When Ba4Se3 (R-3m) is calculated with LDA (VWN), the average DOS within approximately ±0.2 eV of the Fermi level is 0.534 states/eV per atom. When MoNi2 (P6/mmm) is calculated with WC, the average DOS within approximately ±0.2 eV of the Fermi level is 0.903 states/eV per atom and the average electron speed at the Fermi level is 3.878 10⁵ m/s. When Cr2 N3 Ti2 (I4/mmm) (+6.75% shear strain between [110] and [001]) is calculated with MS-PBEl, the average DOS within approximately ±0.2 eV of the Fermi level is 0.601 states/eV per atom. We ran vdW-DF3-opt1 on Ag1 Au1 Ir8 (P2/m) and found that its average DOS within approximately ±0.2 eV of the Fermi level is 0.934 states/eV per atom. We ran AM05 on Si1 Sn3 (I-42d) and found that its average DOS within approximately ±0.2 eV of the Fermi level is 0.495 states/eV per atom. We ran rev-vdW-DF2 on Pd3 Si1 (Pm-3m) and found that its average DOS within approximately ±0.2 eV of the Fermi level is 0.291 states/eV per atom, its average electron speed at the Fermi level is 2.287 10⁵ m/s, its Hill shear modulus is 66.08 GPa, its isotropic Young's modulus in the Voigt–Reuss–Hill (VRH) scheme is 177.6 GPa, its single-crystal elastic constant C11 is 250.6 GPa and its single-crystal elastic constant C12 is 159.0 GPa. We ran r2SCAN on Al1 Pt5 (Cmmm) (remark: doubtful: the average over energy may be far from the value at the Fermi level itself, and can even change the other way) and found that its average DOS within approximately ±0.2 eV of the Fermi level is 0.774 states/eV per atom. We ran PBEsol on Bi1 Ga1 Ni2 O6 (R3) (-2.4% biaxial strain in the (11-20) plane) and found that its average DOS within approximately ±0.2 eV of the Fermi level is 0.351 states/eV per atom, its spin polarization ratio near the Fermi energy is -24.41 %, its largest local spin magnetic moment μ_spin is 1.061 Bohr magnetons, its strain energy is 9.010 meV/atom and its average in-plane stress (σxx + σyy)/2 (tensile > 0) is -5.808 GPa. We ran PBEsol on Bi2 Cu1 U1 (P4/nmm) (remark: not the ground state) and found that its average DOS within approximately ±0.2 eV of the Fermi level is 2.154 states/eV per atom, its spin polarization ratio near the Fermi energy is 85.84 %, its Hill shear modulus is 31.58 GPa, its isotropic Young's modulus in the Voigt–Reuss–Hill (VRH) scheme is 83.84 GPa, its single-crystal elastic constant C11 is 111.8 GPa and its single-crystal elastic constant C12 is 86.28 GPa. We ran EV93 on P2 Rh2 Y1 (P4/nmm) (+2% uniaxial strain along [001], other dimensions held) and found that its average DOS within approximately ±0.2 eV of the Fermi level is 0.502 states/eV per atom. We ran optB86b-vdW on Cu1 Mo1 (Pmma) (on the lattice of MoIr) and found that its average DOS within approximately ±0.2 eV of the Fermi level is 0.775 states/eV per atom and its average electron speed at the Fermi level is 3.787 10⁵ m/s. When Ag3 Pt6 Ru1 (P3m1) is calculated with r2SCAN, the average DOS within approximately ±0.2 eV of the Fermi level is 0.898 states/eV per atom. When Al1 Co2 Mn1 (Fm-3m) is calculated with PBEsol+SOC, the average DOS within approximately ±0.2 eV of the Fermi level is 0.550 states/eV per atom, the largest local spin magnetic moment μ_spin is 2.623 Bohr magnetons and the magnitude of the largest atomic orbital magnetic moment is 0.016 Bohr magnetons. We ran OFR2 on Co3 Ga1 (Pm-3m) (+2% biaxial strain in the (001) plane) and found that its average DOS within approximately ±0.2 eV of the Fermi level is 0.962 states/eV per atom, its average electron speed at the Fermi level is 2.144 10⁵ m/s, its spin polarization ratio near the Fermi energy is -79.61 %, its largest local spin magnetic moment μ_spin is 1.508 Bohr magnetons, its strain energy is 1.051 meV/atom and its average in-plane stress (σxx + σyy)/2 (tensile > 0) is 0.812 GPa. We ran optB88-vdW on Al5 Cu1 Ti4 (P4/mmm) (+0.75% shear strain between [001] and [110]) and found that its average DOS within approximately ±0.2 eV of the Fermi level is 0.734 states/eV per atom. We ran SCAN on C1 Fe3 (P6_322) (-2.25% biaxial strain in the (0001) plane) and found that its average DOS within approximately ±0.2 eV of the Fermi level is 0.558 states/eV per atom, its spin polarization ratio near the Fermi energy is -32.78 % and its largest local spin magnetic moment μ_spin is 2.289 Bohr magnetons.